Calculated properties

| compound | symmetry | theory | remark | energy of mixing from BaTiTe3 and SrTiTe3 in the P63/mmc structure [meV/atom] |
|---|---|---|---|---|
| BaSrTi2Te6 | #187 | revPBE | doubtful: it includes the strain energy of another functional's geometry | 1.154 |